Computed values

a collision-limit estimate on ωB97M-V//PBE0-D3(BJ) gives the gas-phase reaction P(OSiMe3)3 → P(OSiMe3)2 + OSiMe3 (remark: not checked against measurements) a log10 of an upper bound on the high-pressure rate constant in s⁻¹ (200 °C) of -29.6, a log10 of an upper bound on the high-pressure rate constant in s⁻¹ (300 °C) of -20.8 and a log10 of an upper bound on the high-pressure rate constant in s⁻¹ (400 °C) of -14.5.